Q: What does rev-vdW-DF2 give for inward diffusion of H at the Ir(100) surface (1.7 H atoms/nm², from its most stable site on the surface to that up to 2.15 Å deep) (remark: the real surface reconstructs, unlike this one; not fully relaxed)?
A: The overall barrier (without zero-point energy) is 2.00 eV, the zero-point correction to the barrier is 0.02 eV and the rate prefactor (300 °C) is 7.1e+12 s⁻¹.

Q: What does ωB97M-V//r²SCAN+rVV10 give for the reaction Ru(tmm)(CO)3 → Ru(tmm)(CO)2* + CO (Ru(tmm)(CO)3 = tricarbonyl(trimethylenemethane)ruthenium) at a full inhibitor layer of benzotriazole (bound by benzotriazole + NH2* → C6H4N3* + NH3; 3.4 per nm²), less one molecule per cell, on a-Si3N4 slab terminated by NH2 (4.3 nm⁻²) and NH (4.3 nm⁻²) (in-plane cell area 1.16 nm²) (remark: not checked against measurements; its edge-sharing tetrahedra may be unusually reactive; one patch of a glass that a learned potential made; the slab has a lower form)?
A: The reaction energy (from the separated reactants to the adsorbed products) is 0.12 eV and the reaction energy (from the separated reactants to the separated products) is 0.28 eV.

Task: estimate the HSE06 on r²SCAN geometries result for an O atom (bonded to 1 In, 1 Ga and 2 Zn; to 2 In and 2 Zn without the defect; 2.28 Å from the defect) at an O vacancy holding one H (charge -1; as H on metal; the missing O was bonded to 2 Ga and 1 Zn; nearest metals Zn at 1.5 Å, Ga at 1.7 Å, Ga at 2.1 Å, In at 3.3 Å and In at 3.8 Å) in low-density a-InGaZnO4 (ρ = 5.24 g/cm³) (remark: such values missed their lab check; a learned potential made the glass; metals trap two of the electrons, and in HSE06 such forms are almost never as stable as charge +1; the sign means little, as η is near 1).
Answer: quadrupole coupling C_Q of ¹⁷O 2.60 MHz

Task: estimate the PBEsol ΔSCF on r²SCAN+rVV10 geometries result for an S atom (bonded to 3 Rh of the surface) of adsorbed atomic S on clean (111) surface of rhodium (adsorption density 1.01 nm⁻²).
Answer: core-level S 2p3/2 binding energy (from the Fermi level, calibrated to one measured line) 161.77 eV

Q: What does r²SCAN+rVV10 give for perovskite CaTiO3 with 1 substitutional Y_Ti and 1 interstitial H in 8 formula units (most stable arrangement identified, P1 cell fully relaxed at 0 GPa) (remark: not checked against measurements)?
A: The computed band gap is 2.95 eV.

Q: What does r²SCAN ΔSCF on r²SCAN+rVV10 geometries give for a surface O atom (bonded to 2 H and Hf; donating an H bond to Cl, donating an H bond to O; 1.1 Å below the adsorbate-free surface's top heavy atom) beside intact adsorbed MoOCl4 on amorphous HfO2 with 6.7 OH groups/nm² (adsorption density 0.84 nm⁻²) (remark: its lab check passed, but had no case like this; one small patch, and a learned potential made the glass; at best metastable, as a reacted form is lower; a bond of the surface opens)?
A: The core-level O 1s binding energy (from the vacuum level of the adsorbate-free surface, calibrated to one measured line) is 537.48 eV, the core-level O 1s binding-energy shift (relative to the substrate's own line) is 3.13 eV, the initial-state part of the O 1s shift (relative to the substrate's own line) is 1.72 eV and the final-state (screening) part of the O 1s shift (relative to the substrate's own line) is 1.41 eV.

Q: What does r²SCAN-D4//ωB97X-D3(BJ) give for the gas-phase electron-impact dissociative ionization P(O)H + e⁻ → H⁺ + PO + 2e⁻ (remark: not checked against measurements)?
A: The thermochemical threshold energy at 0 K is 16.30 eV.

Q: What does ωB97M-V//ωB97X-D3(BJ) give for dissociative ionization of gas-phase GaH(OH2) by electron impact to give Ga(OH2)⁺ + H + 2e⁻ (remark: not checked against measurements)?
A: The thermochemical threshold energy at 0 K is 7.94 eV.

Q: What does rev-vdW-DF2 give for cyclo[CH(CH2CH3)CH2CH2CH2CH2CH2] adsorbed on Mo(111)?
A: The shortest bond from adsorbate H to surface Mo is 2.16 Å and the C-C bond length within the adsorbate is 1.53 Å.

Task: estimate the harmonic transition-state theory on r²SCAN+rVV10//rev-vdW-DF2 result for the step in which adsorbed CHCHC(CHC)CHCH and adsorbed O react to give adsorbed CHCHC(CHC)CHC and adsorbed OH on Co(0001) (remark: the same calculation in rev-vdW-DF2 missed its lab check on barriers; its magnetic state may differ from rev-vdW-DF2's).
Answer: log10 of the forward rate constant in s⁻¹ (200 °C, per site at unit coverages) 0.7, log10 of the forward rate constant in s⁻¹ (300 °C, per site at unit coverages) 2.9, log10 of the forward rate constant in s⁻¹ (400 °C, per site at unit coverages) 4.4 and log10 of the backward rate constant in s⁻¹ (300 °C, per site at unit coverages) 4.6

Q: What does r²SCAN+rVV10 give for polar orthorhombic (Pca2_1) HfO2, La on 3.12% of cation sites, Gd on 3.12% of cation sites, compensating O vacancies on 1.56% of O sites (fully relaxed at zero stress, one Hf30LaGdO63 special quasirandom structure, uniform switching path that exchanges the polar and spacer layers)?
A: The mean travel of the anions relative to the cations is 0.531 Å and the effective charge of an anion over its travel is -1.94 e.

Task: estimate the r²SCAN result for interstitial hydrogen near the interface between SiO2 and Si(110) (5.2 Å into the amorphous SiO2 from interface 2, bonded to 1 O at charge +1, bonded to 1 Si at charge -1, Fermi level at the VBM of Si, against H2 molecules) (remark: one site in one model; its depth differs with its charge; not checked against measurements).
Answer: formation energy (charge +1) 0.74 eV and formation energy (charge -1) 2.64 eV

Q: What does HSE06 ΔSCF on r²SCAN geometries give for the H_i-Si_As associate in GaAs (charge 0, atom: As with 4 Ga at 2.41 to 2.47 Å, 3.2 Å from the defect) (remark: such values missed their lab check; one k-point can split like atoms by about 0.3 eV)?
A: The core-level As 3d binding-energy shift (relative to the perfect crystal) is 0.14 eV.

Task: estimate the HSE06 on r²SCAN+rVV10 geometries result for polar orthorhombic (Pca21) ZrO2 with Y on 6.25% of the cation sites and Nb on 6.25% of the cation sites ((001) film at -2% biaxial strain, one quasi-random Zr28Y2Nb2O64 cell, uniform polarization reversal with oxygen crossing the cation planes, through Pbcm).
Answer: computed band gap (at the transition state) 4.76 eV

Task: estimate the r²SCAN ΔSCF on r²SCAN+rVV10 geometries result for an S atom (bonded to 2 H, and to Si of the surface) of intact adsorbed H2S on adsorbate-free Si(100) with buckled Si-Si dimers in a p(2×2) arrangement (adsorption density 0.85 nm⁻²) (remark: its lab check passed, but had no case like this; at best metastable, as a reacted form is lower).
Answer: core-level S 2p3/2 binding energy (from the vacuum level of the adsorbate-free surface, calibrated to one measured line) 169.56 eV

Q: What does detailed balance with unit sticking on RPBE//rev-vdW-DF2 give for CO adsorbed on Al/Ni-terminated NiAl(110) (remark: the same calculation in rev-vdW-DF2 missed its lab check on binding energies)?
A: The log10 of the desorption rate constant in s⁻¹ (200 °C) is 6.5, the log10 of the desorption rate constant in s⁻¹ (300 °C) is 8.0 and the log10 of the desorption rate constant in s⁻¹ (400 °C) is 9.1.